We ran PBE on disodium disulfide in Pm-3m, #221 and found that its energy of formation is -0.45 eV/atom. Measurements on Na2S2 (P-62m) find a formation enthalpy of -94.9 kcal/mol (298 K).